- a-Al0.7Si0.3ON0.43/GaN: r2SCAN with hybrid band edges (remark: a learned potential made the glass) hole barrier 0.187 eV